Simulation summary

Crystal	Symmetry	System	Method	Remark	Result
an SnS-type monolayer of SnSe	-	at -4% biaxial strain, in a form with the cell's two metals shifted opposite ways, on the polar form's lattice	r2SCAN+rVV10	not checked against measurements	energy relative to the polar phase 21.27 meV per 4-atom cell
NiAl	Pm-3m	randomly placed interstitial O atoms, 6.1 per 100 lattice sites	LDA on PBEsol geometries	not fully relaxed	g(EF), electronic density of states per atom at the Fermi level 0.38 states/(eV atom)
the reaction Nb(CH3NCH2)(N(CH3)2)4* → Nb(N(CH3)2)4* + CH3NCH2* on Si-terminated NbSi2(10-12)	-	-	rev-vdW-DF2	this method missed its lab check; the barrier may be far too high, as the path may not begin at the reactant's lowest pose	activation energy from the adsorbed reactant 0.74 eV
reaction RhI(CO)₂(g) → Rh(CO)₂(g) + I(g)	-	-	ωB97M-V//ωB97X-D3(BJ)	not checked against measurements	bond dissociation energy at 0 K 2.53 eV
NiSi₂(111) slab with one Nb atom substituted at the Ni site 0.7 Å below its Si-terminated surface	-	-	r2SCAN+rVV10 on rescaled rev-vdW-DF2 geometries	the same calculation in rev-vdW-DF2 missed its lab check on pure metals; reference state: a whole plane shifted sideways, so it may depend on the slab's size	solute segregation energy (zero at the corresponding site 3.8 Å deep, negative where this site is more stable) -1.30 eV
Ti substituting for Co at the Σ11 (113)[1-10] symmetric tilt grain boundary in fluorite CoSi2	-	1.07 solute atoms per nm²	DFT-PBEsol	not checked against measurements	segregation energy from the same sort of site in bulk CoSi₂ (negative if bound) at the most stable site -2.51 eV
Ba1 Cd1	Pm-3m, cubic	crystal structure from r2SCAN	r2SCAN + Boltzmann transport with a constant mean free path	not checked against measurements	Δρ⊥/ρ0 (orbital, averaged over three axes, Bλ = 100 T·nm) 0.39 %; Δρ⊥/ρ0 (orbital, averaged over three axes, Bλ = 1000 T·nm) 24 %; longitudinal orbital MR ratio [ρ(B) − ρ(0)]/ρ(0) at Bℓ = 100 T nm, three-axis mean 0.041 %; longitudinal orbital MR ratio [ρ(B) − ρ(0)]/ρ(0) at Bℓ = 1000 T nm, three-axis mean 1.5 %
a free-standing (011) film of 8 cation layers cut from polar orthorhombic (Pca21) ZrO2	-	polar axis c, with 1 × (Cl⁻ added on the positive face and H⁺ added on the negative face) per 38 Å² cell	r2SCAN on r2SCAN+rVV10 geometries	not checked against measurements; rough, as the bare film leaves this phase	reaction energy relative to the bare film per pair of charges added to the surfaces, with uptake of HCl (negative if favorable) -1.208 eV
SiH3OC(CH3)(CHC(CH3)(O)) adsorbed on Co(0001)	-	-	rev-vdW-DF2	this method missed its lab check; a lower, chelated state may have been missed; some starts fell apart, so it may be short-lived	adsorption energy (negative values indicate binding) -0.89 eV; ΔE_form (ref. CH₄(g), H₂O(g), SiH₄(g), H₂(g)) 4.25 eV
gas-phase dissociative ionization e⁻ + SiH3(Me-amd) → SiH3 + Me-amd⁺ (rearranged) + 2 e⁻	-	Me-amd: N,N'-dimethylacetamidinato	PBE0-D3(BJ)//ωB97X-D3(BJ)	not checked against measurements	minimum energy thermochemically required for the reaction at 0 K 11.92 eV
h-BN-like AlN with 8.33% Lu substitution on the cation sublattice, layers constrained to be planar	-	-1% biaxial strain relative to the wurtzite phase's (0001) plane, one Al₄₄Lu₄N₄₈ SQS cell	HSE06 on r2SCAN+rVV10 geometries	not checked against measurements	relative energy with respect to the wurtzite film 481.3 meV per formula unit
single silicon adatom on the silicon-terminated (211) face of CuAl₂-structured Ta₂Si	-	lowest-energy displacement pattern found for the top atoms in the termination's own unit cell	DFT (r2SCAN)	not checked against measurements; this form of the face wouldn't be stable in equilibrium	hop-rate prefactor along [-111] (Vineyard, harmonic approximation) 8.7 THz; modulus of the imaginary normal-mode frequency at the saddle-point configuration, jump along [-111] 4.1 THz